Simulation summary

NaLiCuF6 in P312, (11-20) facet, 7.5 Å film | r²SCAN+D3(BJ)-ATM | net magnetic moment 0.18 μB per atom
LiBaSr3Bi3O12 in R-3m | mBJ | hole mass (harmonic mean over directions) 1.314 m_e
RhPd3As8 in R-3, (0001) facet, 10.4 Å film | DFT (PBEsol) (remark: doubtful: the cells may differ in a second way, such as a distortion that only some of them made, so their differences needn't come from the stated change) | surface energy 1.25 J/m²
RbCdInI4Br2 in C2 | DFT (r2SCAN) | mean electron effective mass 0.65 electron masses